First-principles data

1. NiSc2O (R3m): HSE06 calculated VBM–CBM gap 0.0 eV
2. monoclinic Rb2BaThTe4 (#10): TASK (remark: doubtful) hole conductivity effective mass (directional harmonic mean) 0.733 mₑ
3. CsRbH2S2 (Pm), +0.75% biaxial strain in the (100) plane: r²SCAN calculated VBM–CBM gap 3.6 eV
4. In2GaAlP4 (Cm), -2.4% biaxial strain in the (100) plane: AM05 calculated minimum vertical band gap 1.229 eV
5. Sr2Pt3Sn (R-3m): r²SCAN mass per unit volume 11.36 g/cm³, ⟨d_NN⟩ 2.926 angstrom, a 5.803 angstrom, c lattice constant 13.21 angstrom, ⟨d⟩ from the Pt site to its 12 NNs 3.078 angstrom
6. rhombohedral ordered Ga0.5Al0.5P (#160): GFN1-xTB (tight binding) V/N 22 Å³ per atom
7. orthorhombic Hf2NbAlC4 (#47): r²SCAN V/N 12 Å³ per atom
8. monoclinic ordered RbKAgAs0.5P0.5 (#6): LDA (remark: doubtful) hole conductivity effective mass (directional harmonic mean) 1.819 mₑ